Formula & Symmetry & Case & Method & Remark & E_vac − E_VBM [eV] \\
\hline
Cs4TeHI & #107 & (100) slab, t_film = 5.6 Å & DFT-HSE06 & - & 3.2 \\
RbCaSb & - & (100) film, about 11 Å thick & vdW-DF3-opt2 & - & 3.5 \\
ScTaCo2Bi2 & Pmn21 & (100) surface, 4.3 Å film & r2SCAN+rVV10 & - & 4.1 \\
BaScAuTe3 & #11 & (001) slab, t_film = 9.6 Å & rev-vdW-DF2 & - & 4.9 \\
Rb2NiSb2 & - & (100) surface slab, ca. 7 Å thick, in the ordered crystal's own setting, outermost Sb sites occupied by P & DFT-HSE06 & - & 2.4 \\
TiMn2S6 & - & neutral Vac(Mn) center in a sheet, 27-atom simulation cell & DFT (LDA) & - & 5.8 \\
KIrS2 & - & (11-20) film, about 11 Å thick (on the ordered crystal's own axes) & WC & - & 3.3 \\
B4PAsSb2 & R3m & (11-20) surface, 7.0 Å film & DFT-r2SCAN & - & 5.3 \\
Mn2GeBr6 & C2/m & sheet, 2 layers & rVV10 & - & 6.1 \\
Ba2SnTe3 & #164 & (11-20) slab, t_film = 7.1 Å & DFT-PBEsol & - & 3.6 \\
K4AgCl5 & #79 & (100) slab, t_film = 14.3 Å & DFT-HSE06 & - & 6.2 \\
antifluorite Li2S & - & (110) slab, t_film = 16.0 Å & WC & - & 5.4 \\
In2Ga3AsSb4 & #44 & (100) slab, t_film = 8.7 Å & DFT-HSE06 & - & 4.9 \\
Fr2NaFeCl6 & Fm-3m & (110) surface, 7.3 Å film & optPBE-vdW & - & 6.2 \\
Bi2Sb4Se3Te6 & #8 & two-dimensional crystal, 1-layer & r2SCAN+D3(BJ) & doubtful & 5.2 \\
BaSiTe3 & #2 & (100) slab, t_film = 22.6 Å & DFT-PBEsol & - & 4.4 \\
SrS3 & - & (100) surface slab, thickness of about 13 Å, with substitution of the outermost S by Se & DFT-HSE06 & - & 6.0 \\
Be3ZnCd2Se3Te3 & #157 & (10-10) slab, t_film = 18.3 Å & PBEsol+D3(BJ) & - & 5.4 \\
Li2CaAg2P2 & #166 & (10-11) slab, t_film = 7.3 Å & DFT-HSE06 & - & 3.7 \\
La2GaN3 & C2/c & (001) surface, 11.9 Å film & DFT-PBEsol & - & 4.0 \\
Hf2N2O & #11 & (010) slab, t_film = 6.8 Å & DFT-HSE06 & - & 4.9 \\
AuCoS2 & #194 & (11-20) slab, t_film = 6.6 Å & HSEsol & - & 6.0 \\
MgHgTe2 & #31 & (100) slab, t_film = 11.5 Å & WC & - & 5.2 \\
ZrSnSe4 & #31 & two-dimensional crystal, 2 ML & HSE06+D3(BJ) & - & 6.4 \\
CuAlTe2 & Pm & sheet, 3 layers & rVV10 & - & 4.6 \\
InGaP2 & #8 & (010) slab, t_film = 4.0 Å & r2SCAN+SOC & - & 5.7 \\
BeZnSn2As4 & #121 & (100) slab, t_film = 11.5 Å & DFT-r2SCAN & - & 4.5 \\
Pb2SeTe & #129 & (100) slab, t_film = 8.9 Å & DFT-r2SCAN & - & 4.7 \\
Rb2N3I & #127 & (100) slab, t_film = 12.4 Å & MS1 & - & 5.3 \\
NaSr3Sb2H & #71 & (010) slab, t_film = 12.2 Å & DFT-r2SCAN & - & 2.5 \\
Sr2AsCl & R-3m & (11-20) surface, 6.7 Å film & DFT (LDA) & - & 3.0 \\
LaHS2 & #11 & (110) slab, t_film = 10.1 Å & BLYP & - & 4.0 \\